Computed values

When a dilute In solute in rock-salt NbC in Fm-3m is calculated with DFT-r2SCAN, the solution energy of In on the Nb site is 3.54 eV, the heat of solution of indium on the niobium sublattice at the solubility limit is 3.54 eV, the volume change per In atom substituting for Nb is 4.0 Å³ and the solute–vacancy binding energy of In substituting for Nb is 0.75 eV.